r2SCAN predicts that LaAl$_2$Ge$_2$ (P$\bar{3}$m1) has an E$_f$ of -0.55 eV atom⁻¹.
r2SCAN+U predicts that K$_2$V$_3$SbO$_{10}$ (Pna2$_1$) has an E$_f$ of -2.28 eV atom⁻¹.
r2SCAN predicts that KGeO(PO4) (Pna21) has an E$_f$ of -2.24 eV atom⁻¹.
r2SCAN+rVV10 predicts that Mg$_2$ScCl$_7$ (C2/m) has an E$_f$ of -2.33 eV atom⁻¹.
r2SCAN predicts that TaNbCN (R3m) has an E$_f$ of -0.93 eV atom⁻¹.
r2SCAN+U gives MgCrP$_2$O$_7$ (P$\bar{1}$) an E$_f$ of -2.51 eV atom⁻¹.
r2SCAN gives LaCuO$_2$ (Pa$\bar{3}$) an E$_f$ of -2.36 eV atom⁻¹.
PBE0 predicts that TlAlF$_6$ (P$\bar{3}$1c) has an E$_f$ of -2.78 eV atom⁻¹.
r2SCAN gives ScGa(BO3)2 (R-3) an E$_f$ of -2.81 eV atom⁻¹.
r2SCAN predicts that Ba$_2$La$_3$As$_4$ (R$\bar{3}$m) has an E$_f$ of -1.57 eV atom⁻¹.
r2SCAN gives YTh$_6$Au$_3$ (P6$_3$mc) an E$_f$ of -0.40 eV atom⁻¹.
r2SCAN gives LaMo$_2$Re$_2$Si$_2$ (Cmmm) an E$_f$ of -0.37 eV atom⁻¹.
r2SCAN predicts that Ni3ZnGa2 (P-3m1) has an E$_f$ of -0.35 eV atom⁻¹.
r2SCAN gives Na$_2$Co$_3$O$_6$ (C2/m) an E$_f$ of -1.52 eV atom⁻¹.
r2SCAN predicts that strontium mononitride (SrN) (Immm) has an E$_f$ of -0.52 eV atom⁻¹.
r2SCAN+U+rVV10 gives LiVCl$_3$ (C2/m) an E$_f$ of -1.77 eV atom⁻¹.
PBEsol gives La4Pt3 (I-43d) an E$_f$ of -0.95 eV atom⁻¹.
PBE predicts that Mn2Al (P6/mmm) has an E$_f$ of -0.12 eV atom⁻¹.
HSE06 gives BaCd(SO$_4$)$_2$ (C2/m) an E$_f$ of -1.89 eV atom⁻¹.
r2SCAN+D4 predicts that xenotime-type scandium arsenate has an E$_f$ of -2.53 eV atom⁻¹.
r2SCAN predicts that ThOsAl2P (I4mm) has an E$_f$ of -0.82 eV atom⁻¹.
r2SCAN gives Mn$_2$Ge (P4/nmm) an E$_f$ of -0.18 eV atom⁻¹.
r2SCAN+rVV10 predicts that nickel monoiodide (NiI) (F$\bar{4}$3m) has an E$_f$ of 0.14 eV atom⁻¹.
HSE06 predicts that lithium orthotantalate (Li$_3$TaO$_4$) (Pnma) has an E$_f$ of -2.55 eV atom⁻¹.
r2SCAN+U gives MgFeO$_2$ (C2/m) an E$_f$ of -2.23 eV atom⁻¹.
r2SCAN predicts that SrPbFe$_4$O$_8$ (P31m) has an E$_f$ of -1.83 eV atom⁻¹.
r2SCAN+rVV10 gives Na$_2$CeAs$_2$ (P$\bar{3}$m1) an E$_f$ of -0.96 eV atom⁻¹.
r2SCAN+D4 gives N$_3$S$_4$Cl (Fmm2) an E$_f$ of 0.34 eV atom⁻¹.
r2SCAN gives MnCuGe (F$\bar{4}$3m) an E$_f$ of -0.08 eV atom⁻¹.
PBE gives HfTaVO$_6$ (P312) an E$_f$ of -2.83 eV atom⁻¹.
r2SCAN gives Ba$_3$MnFe$_2$O$_9$ (R3m) an E$_f$ of -2.37 eV atom⁻¹.
r2SCAN predicts that Mn$_6$Ir$_2$N (P4/mmm) has an E$_f$ of -0.42 eV atom⁻¹.